First-principles data

PBE predicts that Ga at the Si position in Co$_4$SiGe$_3$ (space group R3) (site fraction 1/4) has a length of lattice vector a of 6.513 Å, a cell parameter along the c axis of 7.963 Å, an average nearest-neighbor distance at the 13-coordinate dopant site of 2.671 Å and an atomic volume change ΔΩ/Ω$_0$ of 0.789 %.